zincblende GaP, mercury atom occupying a gallium lattice site, charge 0, spin 1/2, about Cs symmetry, nucleus: P with 3 Ga at 2.33 to 2.34 Å and 1 Hg at 2.54 Å, with the most spin by HSE06 hybrid DFT (remark: probably depends on the cell's size; sensitive to the k-mesh) -> local spin population from Voronoi analysis 0.208 electrons, s contribution to the site's PAW-sphere spin magnetisation 0.005 electrons, p-orbital spin population in the atom's PAW sphere 0.122 electrons
the gas-phase reaction Al(SiH3)3 → Al(SiH3)2 + SiH3 by a collision-limit estimate on r2SCAN-D4//PBE0-D3(BJ) (remark: not checked against measurements) -> log10 k∞ (s⁻¹), upper bound, 200 °C -10.5, log10 k∞ (s⁻¹), upper bound, 300 °C -5.4, log10 k∞ (s⁻¹), upper bound, 400 °C -1.9
dissociation of Zn(acac)* into Zn* and acac* on Pt(111), acac: acetylacetonate by r2SCAN+rVV10//rev-vdW-DF2 (remark: the same calculation in rev-vdW-DF2 missed its lab check) -> energy barrier for the surface reaction from the adsorbed initial state 1.18 eV
*(CH3)3CNH2 → *CH3C(CH2)(CH3)NH2 + *H on Mo(110) predosed with iodine to 5.3 atoms nm⁻², periodic surface cell of 1.12 square nanometres by rev-vdW-DF2 (remark: this method missed its lab check on clean surfaces' barriers) -> energy barrier for the surface reaction from the adsorbed initial state 0.93 eV, ΔETS relative to the clean surface (gas-phase reference for both) 0.91 eV
amorphous oxide with a metal composition of In:Ga:Zn = 2:1:3, Zn atom (bonded to 5 O at 1.95 to 2.50 Å), no defects, quench #4 by r2SCAN meta-GGA (remark: such values missed their lab check; a learned potential made the glass) -> ⁶⁷Zn quadrupolar coupling constant C_Q 17.6 MHz, electric field gradient asymmetry parameter 0.55
single Zr atom on freestanding 1H-WS2 monolayer with two adjacent S column vacancies (four S atoms missing) by rev-vdW-DF2 on r2SCAN+rVV10 geometries (remark: not checked against measurements; a trap on the path costs more to leave; leaving the opening costs more) -> ΔE‡ for passage through the sheet, relative to the landing site 3.44 eV
elementary step CCH2CH2CCCHCHC* → CCH2CH2C* + CCHCHC* on Ir(111) at an N precoverage of 3.9 nm⁻², periodic surface cell of 1.03 square nanometres by harmonic transition-state theory on RPBE//rev-vdW-DF2 -> 200 °C forward rate constant, log10(k/s⁻¹) -4.1, 300 °C forward rate constant, log10(k/s⁻¹) -1.0, 400 °C forward rate constant, log10(k/s⁻¹) 1.1, log10 kb (s⁻¹ per site, unit coverages) at 300 °C -0.7
ZrSi2 (Cmcm, no. 63), B at a vacancy trap on the Si sublattice, energetically most favorable Si site by r2SCAN meta-GGA (remark: not checked against measurements) -> base-10 logarithm of the number of vacancies per host atom needed to bind half of the boron atoms at 100 °C -41.4, base-10 logarithm of the number of vacancies per host atom needed to bind half of the boron atoms at 400 °C -23.2, base-10 logarithm of the number of vacancies per host atom needed to bind half of the boron atoms at 800 °C -14.8
SiC (F-43m, no. 216), relaxed [100] tensile loading at a fixed hydrostatic pressure of −2 GPa, stress and strain measured from equilibrium at that pressure by DFT (PBEsol) -> true stress in tension at 30% strain 87.7 GPa, true stress in tension at 32.5% strain 89.1 GPa, true stress in tension at 35% strain 88.7 GPa, true stress in tension at 37.5% strain 86.9 GPa
Pd2Al3 (P-3m1), free-standing 1.17 nm thick (10-10) film, 10 atomic layers, both faces Al-terminated, 300 K, current along [0001] by RPBE on rescaled r2SCAN geometries (remark: not checked against measurements) -> ballistic Landauer conductance per unit width at μ − EF = -0.2 eV 4.84 G₀/nm, ballistic Landauer conductance per unit width at μ − EF = -0.1 eV 4.91 G₀/nm, ballistic Landauer conductance per unit width at μ − EF = +0.1 eV 5.61 G₀/nm, ballistic Landauer conductance per unit width at μ − EF = +0.2 eV 5.73 G₀/nm
amorphous In-Ga-Zn oxide (In:Ga:Zn = 1:4:1), O atom (neighbours Ga at 1.82 Å (which has 4 O), Ga at 1.98 Å (5 O), In at 2.22 Å (5 O)), defect-free, quenched sample 7, 1 eV broadening, energy scale calibrated to ZnO's measured peak by LAK with a full core hole on r2SCAN geometries (remark: not checked against measurements; a learned potential made the glass) -> O K-edge absorption cross section at the 1st of 3 peaks 1.00 Mb, cross section at the 2nd of 3 maxima in the O K-edge NEXAFS 0.69 Mb, peak absorption cross section σ_peak at the oxygen K edge (3rd peak out of 3) 0.48 Mb
sinoite (Si2N2O), defect pair of an aluminum atom occupying a silicon lattice site and an aluminum atom occupying a silicon lattice site, lowest-energy configuration for each charge state by DD-r2SCAN (remark: the supercell may bias an open shell's anisotropy; not checked against measurements) -> strain derivative of the defect formation energy, dE_f/dε, for biaxial tension in the (001) plane, q = -1, EF at the VBM -222 meV/%, dE_f/dε (uniaxial stress ∥ [100], tensile ε > 0, q = -1, EF = E_VBM) -122 meV/%
monoclinic HfO2, defect pair of a sulfur atom occupying an oxygen lattice site and a titanium atom occupying a hafnium lattice site, charge -2, spin 1, on the O site with 3 Hf at a mean 2.08 Å, about C1 symmetry, nucleus: Hf with 6 O at 2.05 to 2.32 Å and 1 S at 2.36 Å, 4.42 Å from the atom with the most spin by HSE06 hybrid DFT -> local spin population from Voronoi analysis 0.014 electrons, d-orbital spin population in the atom's PAW sphere 0.012 electrons
amorphous Ga-Zn-O with Ga:Zn = 1:2, O atom (bonded to 3 Ga; 3.03 Å from the defect) at an O vacancy (charge 0; the missing O was bonded to 2 Ga and 1 Zn; nearest metals Zn at 1.5 Å, Ga at 1.9 Å, Ga at 2.4 Å, Zn at 3.2 Å and Zn at 3.4 Å) by HSE06 on r2SCAN geometries (remark: such values missed their lab check; a learned potential made the glass) -> C_Q(¹⁷O) 5.24 MHz
a-Ga2O3, Ga atom (bonded to 4 O; to 5 O without the defect; 2.20 Å from the defect) at an O vacancy holding one H (charge +1; as H on metal; the missing O was bonded to 3 Ga; nearest metals Ga at 2.0 Å, Ga at 2.0 Å, Ga at 2.2 Å, Ga at 3.1 Å and Ga at 3.3 Å) by LAK on r2SCAN geometries (remark: such values missed their lab check; a learned potential made the glass) -> ⁷¹Ga quadrupolar coupling constant C_Q 22.4 MHz
P63mc phase of InN incorporating 2.0×10²¹ O atoms per cm³ in place of 6.25% of its N atoms, neutral dopants on a regular lattice, r2SCAN cell of the dopant-free crystal, SOC off by TASK on r2SCAN geometries (remark: the same calculation in HSE06 missed its lab check) -> calculated Δ(EC − EV) of the pristine host with the same density n of jellium-compensated electrons -0.103 eV, increase in the absorption threshold energy on adding the same number of electrons to the undoped host in jellium 2.265 eV, m*_opt (undoped host + jellium, same electron concentration) 0.525 m_e, bare plasma frequency ωp of the dopant-free host with equally many electrons in jellium 2.29 eV